DFT results

We ran r2SCAN on Ca<sub>5</sub>As<sub>3</sub>F (I4/mcm) and found that its hole mass (in the ab plane) is 0.37 m_e and its hole mass (along c) is 1.8 m_e.
When Mo<sub>5</sub>VCu<sub>6</sub>AgO<sub>24</sub> (P1) is calculated with r2SCAN, the hole mass (at 4° from [110]) is 19 m_e.
When CdUTiO6 (P-31c) is calculated with r2SCAN, the hole mass (in the ab plane) is 1.2 m_e and the hole mass (along c) is 6.3 m_e.
We ran r²SCAN+rVV10 on Na3Ce2PuTe6 (C2/m) and found that its hole mass (along b) is 28 m_e.
We ran r2SCAN on TiCs<sub>2</sub>F<sub>7</sub> (C2/c) and found that its hole mass (along b) is 5.3 m_e.
We ran r²SCAN+rVV10 on C4H5LiO2 (C2/c) and found that its hole mass (normal to the bc plane) is 1.7 m_e, its hole mass (along c) is 2.5 m_e and its hole mass (along b) is 5.8 m_e.
We ran r2SCAN on CsCdPdF6 (Imma) and found that its hole mass (along b) is 0.21 m_e, its hole mass (along c) is 5.8 m_e and its hole mass (along a) is 13 m_e.
When Pu<sub>2</sub>OBr<sub>8</sub> (Immm) is calculated with r²SCAN+rVV10, the hole mass (along a) is 3.6 m_e, the hole mass (along b) is 15 m_e and the hole mass (along c) is 16 m_e.